{"compound": "Cs2PdIrO6", "space_group": "P-3m1, trigonal", "method": "r²SCAN", "electrons per atom (filled shells, Cs 5p)": 5.9, "band centre from the valence band top (filled shells, Cs 5p) [eV]": -6.81, "electrons per atom (filled shells, Pd 4d)": 7.9, "band centre from the valence band top (filled shells, Pd 4d) [eV]": -4.03, "electrons per atom (filled shells, Ir 5d)": 6.1, "band centre from the valence band top (filled shells, Ir 5d) [eV]": -4.71}
{"compound": "La2CrSbO7", "space_group": "Imma, orthorhombic", "method": "r2SCAN+U", "electrons per atom (filled shells, La 5d)": 1.1, "band centre from the valence band top (filled shells, La 5d) [eV]": -4.04, "electrons per atom (filled shells, La 4f)": 0.2, "band centre from the valence band top (filled shells, La 4f) [eV]": -3.11, "electrons per atom (filled shells, Cr 3d)": 4.0, "band centre from the valence band top (filled shells, Cr 3d) [eV]": -2.42}
{"compound": "RaAg6Cl8", "space_group": "R-3, rhombohedral", "method": "r2SCAN+rVV10", "electrons per atom (filled shells, Ag 4d)": 9.9, "band centre from the valence band top (filled shells, Ag 4d) [eV]": -2.01, "electrons per atom (filled shells, Cl 3p)": 5.6, "band centre from the valence band top (filled shells, Cl 3p) [eV]": -2.80}
{"compound": "C16H18OS", "space_group": "P-1, triclinic", "method": "r2SCAN+rVV10", "electrons per atom (filled shells, S 3p)": 4.0, "band centre from the valence band top (filled shells, S 3p) [eV]": -2.48}
{"compound": "La2Pd4Sn3Ge", "space_group": "P-4m2, tetragonal", "method": "r²SCAN", "electrons per atom (filled shells, La 5d)": 2.1, "band centre from the Fermi level (filled shells, La 5d) [eV]": -2.21, "electrons per atom (filled shells, La 4f)": 0.2, "band centre from the Fermi level (filled shells, La 4f) [eV]": -1.71, "electrons per atom (filled shells, Pd 4d)": 9.3, "band centre from the Fermi level (filled shells, Pd 4d) [eV]": -3.38}
{"compound": "Tl2HgZrCl6", "space_group": "R3, rhombohedral", "method": "r2SCAN+rVV10", "electrons per atom (filled shells, Cl 3p)": 5.4, "band centre from the valence band top (filled shells, Cl 3p) [eV]": -2.01}
{"compound": "ZrNbSe4", "space_group": "P2/m, monoclinic", "method": "r2SCAN+rVV10", "electrons per atom (filled shells, Zr 4d)": 2.8, "electrons per atom (filled shells, Nb 4d)": 4.0, "electrons per atom (filled shells, Se 4p)": 4.4, "band centre from the Fermi level (filled shells, Se 4p) [eV]": -3.28}
{"compound": "ScRh3C", "space_group": "Pm-3m, cubic", "method": "r²SCAN", "electrons per atom (filled shells, Sc 3d)": 1.6, "band centre from the Fermi level (filled shells, Sc 3d) [eV]": -3.02, "electrons per atom (filled shells, Rh 4d)": 8.1, "band centre from the Fermi level (filled shells, Rh 4d) [eV]": -3.08, "electrons per atom (filled shells, C 2p)": 3.1, "band centre from the Fermi level (filled shells, C 2p) [eV]": -6.22}
{"compound": "La3SnAs", "space_group": "Pnma", "method": "r2SCAN+rVV10", "electrons per atom (filled shells, Sn 5p)": 3.0, "band centre from the Fermi level (filled shells, Sn 5p) [eV]": -1.42, "electrons per atom (filled shells, As 4s)": 1.4, "band centre from the Fermi level (filled shells, As 4s) [eV]": -10.53, "electrons per atom (filled shells, As 4p)": 3.6, "band centre from the Fermi level (filled shells, As 4p) [eV]": -2.75}
{"compound": "CaAu2BiSb", "space_group": "P2_1/m, monoclinic", "method": "r2SCAN+rVV10", "electrons per atom (filled shells, Au 5d)": 9.7, "band centre from the Fermi level (filled shells, Au 5d) [eV]": -5.10, "electrons per atom (filled shells, Bi 6s)": 1.9, "band centre from the Fermi level (filled shells, Bi 6s) [eV]": -11.24, "electrons per atom (filled shells, Bi 6p)": 3.5, "band centre from the Fermi level (filled shells, Bi 6p) [eV]": -3.17}
{"compound": "SbAsF8", "space_group": "P21/m", "method": "r2SCAN+rVV10", "electrons per atom (filled shells, Sb 5s)": 0.6, "band centre from the valence band top (filled shells, Sb 5s) [eV]": -7.76, "electrons per atom (filled shells, Sb 5p)": 0.8, "band centre from the valence band top (filled shells, Sb 5p) [eV]": -4.45, "electrons per atom (filled shells, As 4s)": 1.6, "band centre from the valence band top (filled shells, As 4s) [eV]": -5.56}
{"compound": "NbNiCuZn", "space_group": "P4mm, tetragonal", "method": "r²SCAN", "electrons per atom (filled shells, Zn 3d)": 10, "band centre from the Fermi level (filled shells, Zn 3d) [eV]": -7.61}